DFT results

[AM05] HfRhCoGa (space group F-43m), +3.6% shear strain between [110] and [001]: average DOS within approximately ±0.2 eV of the Fermi level = 0.614 states/eV per atom, average vF = 3.245 10⁵ m/s, spin polarization around the Fermi energy = 18.45 %, maximum local spin moment = 0.632 μ_B
[PBEsol] In1 Sb1 Se4 (space group No. 12): average DOS within approximately ±0.2 eV of the Fermi level = 0.462 states/eV per atom
[HSE06] Au5Zn (space group P-62m): average DOS within approximately ±0.2 eV of the Fermi level = 0.226 states/eV per atom
[LDA+SOC] Al8 Mo1 (space group No. 139): average DOS within approximately ±0.2 eV of the Fermi level = 0.488 states/eV per atom
[HSEsol] Al3 Mg2 Rh1 (space group No. 166), at 10 gigapascals: average DOS within approximately ±0.2 eV of the Fermi level = 0.253 states/eV per atom
[r²SCAN] Co1 Ge1 Mn1 Pt1 (space group No. 216): average DOS within approximately ±0.2 eV of the Fermi level = 0.203 states/eV per atom, average vF = 7.731 10⁵ m/s, spin polarization around the Fermi energy = 96.65 %, maximum local spin moment = 3.929 μ_B
[HSE06] Ti5 Zn3 (space group No. 65): average DOS within approximately ±0.2 eV of the Fermi level = 0.572 states/eV per atom
[PBEsol] Fe2TlSe2 (space group I4/mmm): average DOS within approximately ±0.2 eV of the Fermi level = 0.549 states/eV per atom, spin polarization around the Fermi energy = 15.69 %, maximum local spin moment = 2.584 μ_B, orbital magnetic moment μL of the most magnetic species = 0.080 μ_B